Relaxed structures from a DFT study of the gas-phase silylation YCl3 + SiH2Cl2 → Y(SiHCl2)Cl2 + HCl

They can include metastable forms and fragments. Learned potentials proposed many of the starting structures.

A free molecule (4 Cl, 1 H, 1 Si and 1 Y atoms, singlet), relaxed in ωB97X-D3(BJ):
7
pbc="F F F"
Y -1.291 -0.412 -0.498
Cl -1.496 -1.568 -2.628
Cl -3.197 0.696 0.532
Cl 1.561 1.861 1.692
Si 1.243 0.601 0.098
H 2.613 0.169 -0.291
Cl 0.566 -1.347 1.095

The reactants' complex (5 Cl, 2 H, 1 Si and 1 Y atoms, singlet), relaxed in ωB97X-D3(BJ):
9
pbc="F F F"
Y -1.667 -0.321 -0.12
Cl -3.149 0.661 1.564
Cl -0.455 -2.364 0.526
Cl -2.688 -0.301 -2.345
Cl 0.354 1.051 1.452
Si 1.787 0.412 0.112
H 2.304 -0.906 0.492
H 2.795 1.473 -0.031
Cl 0.719 0.295 -1.65

A free molecule (4 Cl, 1 H, 1 Si and 1 Y atoms, singlet), relaxed in ωB97X-D3(BJ):
7
pbc="F F F"
Y -0.839 -0.145 -0.284
Cl -1.925 -1.569 -1.929
Cl -2.376 1.283 0.958
Cl 1.365 0.716 -1.437
Si 2.058 0.37 0.709
H 0.712 0.994 1.145
Cl 1.006 -1.649 0.839
